Calculated properties

Q: What does rev-vdW-DF2 give for a single Mn atom adsorbed on monolayer 1T-HfS2 (remark: the same calculation in r2SCAN+rVV10 missed its lab check on metal adatoms)?
A: The ΔE_ads from the free atom (negative = exothermic) is -2.672 eV.

Q: What does r²SCAN+rVV10//rev-vdW-DF2 give for the dissociation of adsorbed C2H5 into adsorbed C2H4 and H on Ru(10-11) (remark: not checked against measurements)?
A: The reaction energy with each species adsorbed separately is -0.56 eV.

Q: What does r²SCAN ΔSCF on r²SCAN+rVV10 geometries give for a surface Hf atom (bonded to 6 O, and to O and C of the adsorbate; 1.6 Å below the adsorbate-free surface's top heavy atom) beside intact adsorbed CO2 on HfO2(-111) (monoclinic, hydroxylated, 2.3 terminal OH nm⁻² + 2.3 bridging OH nm⁻²) (coverage 0.76 × 10¹⁴ cm⁻²) (remark: its lab check passed, but had no case like this; its calibration, in a metal, may not carry over; at best metastable, as a reacted form is lower; less sure for a transition metal in a compound)?
A: The BE(Hf 4f7/2) relative to E_vac of the surface prior to adsorption (single-line experimental calibration) is 21.67 eV.

Task: estimate the HISS result for an O vacancy holding one H in amorphous Ga-Zn oxide (Ga:Zn = 1:5) (remark: a learned potential made the glass; not checked against measurements).
Answer: site-to-site standard deviation of the minimum single-hop barrier from metal-bound H to a hydroxyl, q = +1 0.25 eV and standard deviation over sites of the lowest single-hop migration barrier for H moving between metal atoms, charge state +1 0.67 eV

Q: What does HSE06 give for S on As's site in CuAu-ordered GaAlAs2 (P-4m2) (an ordered alloy) (remark: a less sure level; may be too deep; this method missed its lab check)?
A: The transition level ε(0/+) measured from the VBM is 1.80 eV and the transition level ε(0/+) measured down from the CBM is 0.05 eV.

Q: What does r²SCAN give for an O atom (of a hydroxyl; neighbours Zn at 2.20 Å (which has 6 O), In at 2.22 Å (5 O), Zn at 2.30 Å (4 O), In at 2.53 Å (5 O); H at 0.984 Å; 0.98 Å from the defect) at interstitial H (charge -1; as a hydroxyl; nearest metals Zn at 2.2 Å, Zn at 2.7 Å, In at 2.7 Å, Zn at 2.7 Å and Zn at 2.8 Å) in amorphous In-Ga-Zn oxide (In:Ga:Zn = 1:1:4) (remark: such values missed their lab check; a learned potential made the glass; it may ionize in a larger cell; metals trap two of the electrons, and in HSE06 such forms are almost never as stable as charge +1)?
A: The C_Q(¹⁷O) is -4.58 MHz and the electric field gradient asymmetry parameter is 0.41.

Q: What does r²SCAN-D4/SMD//B3LYP-D4 with 12 explicit outer waters give for the aqueous half-reaction [Fe(OH)4]⁻ + H⁺ + e⁻ ⇌ [Fe(OH)3(H2O)]⁻ (remark: the method's mean absolute error on like measurements is 0.30 V)?
A: The standard potential E° vs. SHE is -0.27 V.

Q: What does transition-state theory on optB88-vdW//r²SCAN+rVV10 (no better than guessing on published processes) give for the initial uptake of HfCl4 after the inhibitor acetylacetone (enol) (100 Pa; a full layer wherever it stays) on bare Cu(111) versus β-Si3N4(0001) with 6.0 OH and 6.0 NH per nm² (precursor at 10 Pa) (remark: r2SCAN+rVV10 missed its lab check on sticking probabilities; first steps on ideal surfaces, not a film's selectivity; the limits are for a further step that takes 1 s or no time; the slab has a lower form; this approach missed its lab check on selectivity; uptake on Cu(111) may be too high; uptake on hydroxylated Si3N4 may be too low)?
A: The lower bound of log10 of the Cu(111)-to-hydroxylated-Si3N4 uptake-rate ratio at 150 °C is -8.1, the lower bound of log10 of the Cu(111)-to-hydroxylated-Si3N4 uptake-rate ratio at 250 °C is -9.6, the lower bound of log10 of the Cu(111)-to-hydroxylated-Si3N4 uptake-rate ratio at 350 °C is -4.6, the upper limit of log10(uptake rate on Cu(111) / uptake rate on hydroxylated Si3N4) at 150 °C is 6.5, the upper limit of log10(uptake rate on Cu(111) / uptake rate on hydroxylated Si3N4) at 250 °C is 6.2 and the upper limit of log10(uptake rate on Cu(111) / uptake rate on hydroxylated Si3N4) at 350 °C is 6.0.

Q: What does ωB97X-D3(BJ) give for gaseous NiCp⁻ (triplet, anion of: (cyclopentadienyl)nickel) (remark: a ground state's spin is unsure)?
A: The zero-point energy E_ZP is 2.187 eV.

Task: estimate the B2GP-PLYP-D3(BJ)//ωB97X-D3(BJ) result for the gas-phase dissociative ionization e⁻ + SnH3(NEt2) → SnH2(NEt2) + H⁺ + 2 e⁻ (remark: not checked against measurements).
Answer: 0 K thermochemical limit for the reaction 16.49 eV

Task: estimate the ωB97M-V/SMD//B3LYP-D4 with no outer waters result for the formation of [MoO2(C2O4)(H2O)2] and H2O from [MoO2(OH)2(H2O)] and C2H2O4 in aqueous solution (ligand, in any protonation state: oxalate) (remark: not checked against measurements, and ωB97M-V/SMD's mean absolute error on binding constants is 8.1 log units).
Answer: base-10 logarithm of the equilibrium constant at 25 °C 1.4 and standard free energy of reaction (ΔG°_r, 25 °C) -8.1 kJ mol⁻¹

Q: What does LAK ΔSCF on r²SCAN geometries give for an O atom (neighbours Ga at 1.86 Å (which has 4 O), Zn at 1.98 Å (5 O), Ga at 2.09 Å (6 O), In at 2.39 Å (3 O); 3.49 Å from the defect) at an O vacancy (charge 0; the missing O was bonded to 1 In, 1 Ga and 2 Zn; nearest metals In at 1.5 Å, Ga at 1.8 Å, Zn at 2.2 Å, Zn at 2.7 Å and Ga at 3.5 Å) in amorphous InGaZnO4 generated with a cooling rate of 3 K/ps (remark: not checked against measurements; a learned potential made the glass; includes a lasting rearrangement of the glass)?
A: The ΔBE(O 1s) relative to the O mean in the defect-free film is 0.13 eV.